DFT results

With rev-vdW-DF2, we obtain for trigonal ordered GeS0.75SeTe0.25 (P3m1) a density of states within about 0.4 eV of the Fermi level of 0.366 states/eV per atom.

Calculations on BiSb (P2/m) (3 + 3 superlattice) with r2SCAN yield a volume of 34.3 Å³ per atom.

Calculations on tetragonal ordered TiTa0.5Nb0.5Cu2 (P4/mmm) with LDA (remark: doubtful) yield a density of states within about 0.4 eV of the Fermi level of 0.990 states/eV per atom.

Calculations on tetragonal CoFe2NRh (P4/mmm) (1:1 superlattice) with PBE yield a net magnetic moment of 1.40 μB per atom.

With PBEsol, we obtain for cubic Laves phase CaIr2 a volume of 17.5 Å³ per atom.

With PET-OMat-S (machine-learned potential), we obtain for trigonal Al2C2Cr2MoNb (P3m1) (2:2 superlattice) a volume of 12.7 Å³ per atom.

With PET-MAD-S 1.6 (machine-learned potential), we obtain for orthorhombic Ag3Al3Li2 (Pmmn) (2:2 superlattice) a formation energy of -0.13 eV per atom.

With PBE, we obtain for BaSrZn2N2F2 (P21/m) (2 + 2 superlattice) a calculated band gap of 1.35 eV.

Calculations on FeCoPdNi (R3m) with PBE yield a density of 9.324 g/cm³, a mean distance to the nearest neighbour of 2.520 Å, a lattice constant a of 2.619 Å, a lattice constant c of 25.18 Å and a mean distance from Pd to its 12 nearest neighbours of 2.647 Å.

With PBE, we obtain for orthorhombic ordered Al0.5Ga0.5P0.75As0.25 (Amm2) (1:1 superlattice) a density of 3.484 g/cm³, a mean distance to the nearest neighbour of 2.394 Å, a lattice constant a of 3.936 Å, a lattice constant b of 7.871 Å, a lattice constant c of 11.12 Å and a mean distance from Ga to its 4 nearest neighbours of 2.413 Å.

Calculations on a 2D sheet of Bi2Se3 with HSE06 yield a calculated band gap of 1.51 eV.

With MACE-MPA-0 (machine-learned potential), we obtain for hexagonal GaO3Sc (P6_3/mmc) a formation energy of -2.84 eV per atom.